{"formula": "am-Ga2O3", "case": "H atom (neighbours Ga at 1.59 Å (which has 4 O); nearest O at 2.46 and 2.59 Å) at an O vacancy holding one H (charge +1; as H on metal; the missing O was bonded to 3 Ga; nearest metals Ga at 1.8 Å, Ga at 2.0 Å, Ga at 2.3 Å, Ga at 3.1 Å and Ga at 3.2 Å)", "xc": "r2SCAN", "remark": "such values missed their lab check, which had only other elements; a learned potential made the glass", "²H C_Q [MHz]": 0.066, "quadrupolar asymmetry": 0.14}
{"formula": "hexagonal La2O3", "sg": "P-3m1", "case": "vacancy of La, charge -2, spin 1/2, about Cs symmetry, nucleus: La with 8 O at 2.34 to 2.88 Å, 2.75 Å from the atom with the most spin", "xc": "HSE06", "remark": "this charge is never the stable one; the state is in doubt", "Voronoi spin population of the atom [electrons]": -0.008, "integrated p spin density inside the atomic PAW sphere [electrons]": -0.001, "Nd↑ − Nd↓ in the atom's PAW sphere [electrons]": -0.004, "f-projected spin magnetization within the atom's PAW sphere [electrons]": -0.001}